First-principles data

Within MACE-MPA-0 (machine-learned potential), Zr$_{3}$TiSe$_{8}$ (Cm) is found to have a formation energy from the elements of -1.18 eV/atom.